First-principles data

[DFT-r2SCAN] Ti2Ru3Sb2 (R3m), (11-20)-oriented surface, 4.4 Å film: mean nearest-neighbour (NN) spacing = 2.435 Å, slab thickness between the outermost nuclei = 2.683 Å, minimum atomic pair distance r_min = 2.281 Å
[SevenNet-l3i5 (machine-learned potential)] ZrTiMo2C4 (C2/m): G_VRH = 139.7 GPa, VRH-averaged elastic modulus E = 355.6 GPa, νH = 0.273, longitudinal sound velocity vl (polycrystalline) = 7.909 km s⁻¹, aggregate shear-wave velocity VS = 4.420 km s⁻¹, Debye temperature from elastic constants = 658.6 K
[DFT-r2SCAN] Pt3Si (Pnma), Au(Pt) (10-fold site), 4.17% Au: DOS near EF (about ±0.4 eV) = 0.307 states/eV per atom
[r2SCAN+D3(BJ)-ATM] AlF3 (Pm-3m): calculated largest gap near EF = 8.689 eV, calculated energy gap between occupied and unoccupied states = 8.689 eV [experiment: AlF3 (R-3c): band gap = 11.0 eV (approximate value)]
[PBEsol+SOC] K2UO4 (I4/mmm), (001) surface, 6.6 Å film: ionization potential (IP) = 3.35 eV
[HSEsol] Y2InP (R-3m), neutral Y-on-In antisite, 28-atom cell: DOS near EF (about ±0.4 eV) = 0.447 states/eV per atom
[MACE-MPA-0 (machine-learned potential)] Nb2Ir6AlSi3 (I4mm): B0 = 276 GPa
[r2SCAN+rVV10] Y4InSe3 (I4/mmm), (100)-oriented surface, 5.8 Å film: work function Φ = 3.40 eV
[DFT-HSE06] CoPtPdNi (I-4m2), (100)-oriented surface, 7.5 Å film: work function Φ = 4.66 eV
[HSE12s] BaCaPb (Pnma), (100) surface, 8.8 Å film (remark: doubtful: the cells may differ in a second way, such as a distortion that only some of them made, so their differences needn't come from the stated change): calculated bandgap energy = 0.00 eV
[DFT-PBEsol] PdPtIn2 (P4/mmm): aggregate shear-wave velocity VS = 1.518 km s⁻¹, Debye temperature from elastic constants = 198.1 K
[DFT-HSE06] Y2Sc3GaN6 (C2/m): calculated bandgap energy = 1.34 eV
[DFT-r2SCAN] davemaoite (CaSiO3) (Pm-3m), Bi(Si), 1 in 8: total magnetic moment per cell = 0.926 μB, largest local magnetic moment (spin contribution) = 0.212 μB
[vdW-DF2] Sc3Hf2N4 (C2/m), (001)-oriented surface, 20.2 Å film: DOS near EF (about ±0.2 eV) = 0.436 states/eV per atom
[SOGGA] NiBi2O6 (P42/mnm), (001) surface, 19.5 Å film: DOS near EF (about ±0.2 eV) = 0.404 states/eV per atom, spin polarisation in the vicinity of the Fermi level = -0.56 %
[vdW-DF2] Hf5Se6Te4 (Cm), sheet, 2 layers: DOS near EF (about ±0.2 eV) = 0.124 states/eV per atom
[DFT-r2SCAN] ZrTa2NbN4 (P4mm), Hf(Zr), 1 in 4: DOS near EF (about ±0.4 eV) = 0.377 states/eV per atom
[r2SCAN+SOC] MgGa3 (I4/mmm), neutral Ga vacancy (site 1 of 2), 36-atom cell: DOS near EF (about ±0.4 eV) = 0.358 states/eV per atom
[DFT-r2SCAN] In4Fe3RuGa4 (Imm2): net spin moment = 0.50 μB/atom
[r2SCAN+D3(BJ)] 9R Cu, (10-11)-oriented surface, 10.8 Å film: DOS near EF (about ±0.2 eV) = 0.287 states/eV per atom
[DFT-r2SCAN] kermesite (Sb2OS2): directional harmonic mean hole mass ⟨1/mh*⟩⁻¹ = 1.035 m_e
[MACE-MPA-0 (machine-learned potential)] Y2NiZn7 (P-4m2), V(Zn)⁰ (site 5 of 5), 30-atom cell, from the pure elements: E_form = 0.80 eV
[r2SCAN+SOC] ScCuSnSe2Te (Cmcm), (110)-oriented surface, 11.3 Å film: ionization potential (IP) = 5.20 eV
[DFT-r2SCAN] Ti4CoNiAl5 (Pm): B0 = 125 GPa